{"compound": "adsorbate-free amorphous HfO2", "system": "etch step CH2F2(g) → CH2F (on 1 Hf and 1 O) + F (on 1 Hf) (CH2F2 breaking its C-F bond), cell area 1.19 nm²", "method": "r2SCAN+rVV10", "remark": "one patch of a glass that a learned potential made", "F-C distance at the transition state (a bond that the reaction breaks) [Å]": 1.88, "lower bound on the transition state's imaginary frequency [cm-1]": 355}